{"compound": "HfO₂ (polar orthorhombic, No. 29) doped with Y and P on 6.25% and 6.25% of the cation sites respectively", "system": "stress-free, one Hf₂₈Y₂P₂O₆₄ SQS, monodomain, 1 = long axis, 3 = polarization direction with fluorite as the nonpolar reference", "method": "GGA-PBEsol", "remark": "not checked against measurements", "elastic stiffness coefficient c44 (Voigt notation) [GPa]": 53, "elastic stiffness coefficient c55 (Voigt notation) [GPa]": 37, "elastic stiffness coefficient c66 (Voigt notation) [GPa]": 75}
{"compound": "Hf₀.₅Zr₀.₅O₂ (polar orthorhombic, No. 29) doped with Sr and W on 3.12% and 3.12% of the cation sites respectively", "system": "stress-free, one Hf₁₅Zr₁₅SrWO₆₄ SQS, monodomain, 1 = long axis, 3 = polarization direction with fluorite as the nonpolar reference", "method": "r²SCAN+rVV10", "remark": "not checked against measurements", "elastic stiffness coefficient c44 (Voigt notation) [GPa]": 89, "elastic stiffness coefficient c55 (Voigt notation) [GPa]": 86, "elastic stiffness coefficient c66 (Voigt notation) [GPa]": 125}
{"compound": "ZrO₂ (orthorhombic, Pca21, polar) with 1.56% of the anions replaced by N and 1.56% by Cl", "system": "σ = 0, Zr₃₂O₆₂NCl simulation cell, monodomain, direction 1 = longest axis, direction 3 = +P defined from the fluorite structure", "method": "r²SCAN+rVV10", "remark": "not checked against measurements", "elastic stiffness coefficient c44 (Voigt notation) [GPa]": 84, "elastic stiffness coefficient c55 (Voigt notation) [GPa]": 86, "elastic stiffness coefficient c66 (Voigt notation) [GPa]": 122}
{"compound": "polar Pca2₁ Hf₀.₂₅Zr₀.₇₅O₂ containing Al on 12.5% of cation sites together with compensating O-site vacancies on 3.12% of O sites", "system": "stress-free, one Zr₂₁Hf₇Al₄O₆₂ SQS, monodomain, 1 = long axis, 3 = polarization direction with fluorite as the nonpolar reference", "method": "LDA", "remark": "not checked against measurements; a more distorted form of the stress-free polar phase is lower", "elastic stiffness coefficient c44 (Voigt notation) [GPa]": 76, "elastic stiffness coefficient c55 (Voigt notation) [GPa]": 51, "elastic stiffness coefficient c66 (Voigt notation) [GPa]": 92}
{"compound": "polar Pca2₁ Hf₀.₅Zr₀.₅O₂ containing Tm on 12.5% of cation sites together with compensating O-site vacancies on 3.12% of O sites", "system": "stress-free, one Hf₁₄Zr₁₄Tm₄O₆₂ SQS, monodomain, 1 = long axis, 3 = polarization direction with fluorite as the nonpolar reference", "method": "r²SCAN+rVV10", "remark": "not checked against measurements", "elastic stiffness coefficient c44 (Voigt notation) [GPa]": 74, "elastic stiffness coefficient c55 (Voigt notation) [GPa]": 64, "elastic stiffness coefficient c66 (Voigt notation) [GPa]": 100}